ordered Mo0.5W0.5Si2 (Cmmm, no. 65) by DFT (PBEsol) → bulk modulus 226 GPa
alpha-rhombohedral B by DFT (PBEsol) → a 4.878 Å, c-axis length 12.51 Å, calculated density 2.507 g/cm^3, average nearest-neighbor distance 1.721 Å, shortest bond length from B to its first coordination sphere 1.667 Å, longest B bond length in the first coordination shell 1.990 Å; vs experiment: a = 4.908, c = 12.567 Å (α-rhombohedral, hexagonal cell); B (α-rhombohedral, R-3m): density 2.46 g/cm³ (293 K)